formula, space group, system, method, remark, formation energy per atom [eV atom⁻¹]
Sn2PbSi, P3m1, -, LDA, doubtful: it includes the strain energy of another functional's geometry, 0.2
Hg2ZnN2, I4/mmm, -, GGA-PBEsol, -, 0.8
SnPd4Te5Se5, P3m1, -, r2SCAN+rVV10, -, -0.3
Ti2AgIn, P4mm, -, GGA-PBE, doubtful: it includes the strain energy of another functional's geometry, 0.0
ordered MgCuSi0.5Ge0.5O4, Imm2, -, MACE-MPA-0 (machine-learned potential), -, -2.0
TlNbCGe, R3m, -, GGA-PBE, -, 0.4
CsLaTi2Se6, P-6m2, -, PET-OMat-S (machine-learned potential), -, -1.2
Sn5Ge3, Cm, Cm order with 38% unlike pairs, r²SCAN, -, 0.1
HfSnSi2O8, P2, -, r²SCAN, -, -2.7
CoBi2O6, P1, -, PBE+U, -, -1.3
ordered Ta0.5Nb0.5S2, P-6m2, -, LDA, doubtful: it includes the strain energy of another functional's geometry, -1.2
ordered CrCl1.5I1.5, Amm2, -, PET-OMat-S (machine-learned potential), doubtful: it includes the strain energy of another functional's geometry, -0.9
Ag2Sb, P4/nmm, -, LDA, doubtful: it includes the strain energy of another functional's geometry, 0.0
Ir9Ni3C5, P-62m, -, GGA-PBE, -, 0.6
ordered Mg0.75Zn0.25O, C2/m, C2/m order with 46% unlike pairs, RPBE, -, -2.3
TaVN2, P3m1, -, PET-OMat-S (machine-learned potential), -, -0.8
CaNi8Si3, C2/c, -, GGA-PBE, -, -0.5
InGaAlAs3, P3m1, -, GGA-PBEsol, -, -0.3
LiInSe2, P-4m2, -, SevenNet-l3i5 (machine-learned potential), -, -0.9
ordered Sn0.25Ge0.5Si0.25O2, Cmm2, -, GGA-PBEsol, -, -2.0
ordered SrZr0.5Hf0.5O3, I4/m, -, GGA-PBEsol, -, -3.4
YRuB, P-62m, -, r²SCAN, doubtful: it includes the strain energy of another functional's geometry, -0.3
InAlS3, P63/mmc, -, AM05, doubtful: it includes the strain energy of another functional's geometry, -0.7
Hf2WCrN2, P4mm, -, r²SCAN, -, -1.2